Calculated properties

According to r2SCAN, tetragonal CaSn₂Sb (No. 123) has a lattice constant a of 4.640 Å and a lattice constant c of 5.026 Å.

At the r2SCAN+D3(BJ) level, monoclinic TaMo₂Se₆ (No. 8) shows a lattice constant a of 17.48 Å, a lattice constant b of 3.365 Å, a lattice constant c of 6.663 Å, a density of 7.502 g/cm³, a mean distance to the nearest neighbour of 2.537 Å and a β of the conventional cell of 107.1 °.

According to r2SCAN, Si on the As site (SiAs) in triclinic In₃AsS₃ (No. 1) (1 in 4) has a lattice constant a of 4.013 Å, a lattice constant b of 7.215 Å, a lattice constant c of 7.209 Å, a mean distance from the doped site to its 4 nearest neighbours of 2.562 Å and a change in volume per atom of 0.229 %.

At the r2SCAN level, orthorhombic ordered Sr₀.₅Ca₀.₅Ag (No. 51) shows a lattice constant a of 4.699 Å, a lattice constant b of 4.276 Å and a lattice constant c of 11.64 Å.

At the r2SCAN level, Cd substituting for Al in Sc9ZrAl2 (P4/mmm) (1 in 4) shows a lattice constant a of 4.478 Å, a lattice constant c of 13.65 Å, a mean distance from the doped site to its 12 nearest neighbours of 3.191 Å and a change in volume per atom of 0.895 %.

According to PBEsol, triclinic ordered Tl₂S₀.₅Te₀.₅ (No. 2) has a lattice constant a of 4.502 Å, a lattice constant b of 7.008 Å, a lattice constant c of 7.028 Å, a density of 8.574 g/cm³, a mean distance to the nearest neighbour of 2.940 Å and a mean distance from Te to its 6 nearest neighbours of 3.171 Å.

At the r2SCAN level, Sc on the Pd site (ScPd) (site 1 of 2) in D022 TaPd₃ (No. 139) (1 in 27) shows a lattice constant a of 3.921 Å, a lattice constant c of 7.990 Å, a mean distance from the doped site to its 12 nearest neighbours of 2.825 Å and a change in volume per atom of 1.141 %.

At the r2SCAN level, orthorhombic W₃B (No. 63) shows a lattice constant a of 3.126 Å, a lattice constant b of 9.226 Å, a lattice constant c of 7.385 Å, a density of 17.54 g/cm³, a mean distance to the nearest neighbour of 2.326 Å and a shortest distance between two atoms of 2.306 Å.

At the HSE06 level, Se on the Te site (SeTe) in trigonal ScAgTe₂ (No. 164) (5.56% Se) shows a lattice constant a of 4.192 Å, a lattice constant c of 6.921 Å, a mean distance from the doped site to its 6 nearest neighbours of 2.893 Å and a change in volume per atom of -0.717 %.

At the HSE06 level, P substituting for O (next to 2 Bi) in Bi6MoO12 (R-3) (1 in 24) shows a lattice constant a of 10.69 Å, a lattice constant c of 9.657 Å and a mean distance from the doped site to its 2 nearest neighbours of 2.619 Å.

At the r2SCAN+D3(BJ) level, trigonal TiSn₄S₅Se₅ (No. 156) shows a lattice constant a of 3.696 Å and a lattice constant c of 30.25 Å.

According to r2SCAN, Mg on the Cd site (MgCd) (site 2 of 2) in rhombohedral Cd₂HgSe₃ (No. 146) (1 in 8) has a lattice constant a of 7.514 Å, a lattice constant c of 21.26 Å, a mean distance from the doped site to its 4 nearest neighbours of 2.584 Å and a change in volume per atom of -0.773 %.

At the HSE06 level, P on the S site (PS) (5-fold site) in monoclinic LaYS₃ (No. 11) (1 in 24) shows a lattice constant a of 7.917 Å, a lattice constant b of 4.013 Å, a lattice constant c of 7.932 Å, a mean distance from the doped site to its 5 nearest neighbours of 2.962 Å and a change in volume per atom of 0.331 %.

According to r2SCAN, Pt on the Pd site (PtPd) (site 1 of 2) in tetragonal Hf₅Pd₃ (No. 123) (1 in 12) has a lattice constant a of 3.269 Å, a lattice constant c of 14.29 Å, a mean distance from the doped site to its 8 nearest neighbours of 2.871 Å and a change in volume per atom of -0.014 %.

According to r2SCAN, tetragonal Sc₃RhGa₂ (No. 123) has a lattice constant a of 3.310 Å and a lattice constant c of 9.833 Å.

According to r2SCAN, Ni on the Pt site (Ni_Pt) (next to 8 Pt and 4 V) in tetragonal TiVPt₆ (No. 123) (1 in 24) (remark: doubtful) has a lattice constant a of 3.904 Å, a lattice constant c of 7.784 Å, a mean distance from the doped site to its 12 nearest neighbours of 2.726 Å and a change in volume per atom of -0.872 %.

At the PBEsol level, hexagonal CePt₄B (No. 191) shows a lattice constant a of 5.395 Å and a lattice constant c of 7.643 Å.

At the r2SCAN level, In3Ga2Sb5 (Cm) shows a lattice constant a of 7.809 Å, a lattice constant b of 22.62 Å and a lattice constant c of 4.508 Å.

At the r2SCAN level, O on the C site (OC) in tetragonal TiNb₄C₄ (No. 87) (1 in 16) shows a lattice constant a of 7.000 Å, a lattice constant c of 4.486 Å, a mean distance from the doped site to its 6 nearest neighbours of 2.282 Å and a change in volume per atom of -0.494 %.

According to r2SCAN, Y on the In site (YIn) in WZ InAs (1 in 18) has a lattice constant a of 4.328 Å, a lattice constant c of 7.100 Å, a mean distance from the doped site to its 4 nearest neighbours of 2.763 Å and a change in volume per atom of 1.114 %.

At the r2SCAN level, As on the S site (AsS) in tetragonal Cs₂WSBr₅ (No. 107) (1 in 4) shows a lattice constant a of 7.580 Å, a lattice constant c of 10.84 Å, a mean distance from the doped site to its nearest neighbour of 2.235 Å and a change in volume per atom of 0.538 %.

According to r2SCAN, As on the Al site (AsAl) (next to 3 C) in rhombohedral Al₆C₃N₂ (No. 166) (1 in 18) has a lattice constant a of 3.249 Å, a lattice constant c of 40.26 Å, a mean distance from the doped site to its 3 nearest neighbours of 1.877 Å and a change in volume per atom of -0.428 %.

According to r2SCAN, YRuZn2 (I4/mmm) has a lattice constant a of 4.045 Å and a lattice constant c of 8.188 Å.

At the r2SCAN level, tetragonal NbCoSi (No. 129) shows a lattice constant a of 3.595 Å and a lattice constant c of 6.199 Å.